First-principles data

When Pb2SrRb2Se4 (space group C2/m, no. 12) is calculated with GGA-PBEsol (remark: doubtful), the average high-frequency dielectric constant is 6.390 and the long-wavelength index of refraction (isotropic average) is 2.528.
When TeSe2 (space group Cmmm, no. 65) is calculated with HSE06+D3(BJ), the density of states within about 0.2 eV of the Fermi energy is 0.455 states/eV per atom and the average Fermi velocity is 4.608 10⁵ m/s.
When AlB3Sb3As (space group Cm, no. 8) is calculated with PET-OMat-S (machine-learned potential), the v_L (polycrystal) is 5.474 km/s, the transverse sound velocity v_t of the polycrystalline aggregate is 3.260 km/s and the elastic Debye temperature θ_D is 397.4 K.
When V4SiTe8 (space group F-43m, no. 216) is calculated with GGA-PBEsol, the formation energy from the elements is -0.3 eV atom⁻¹.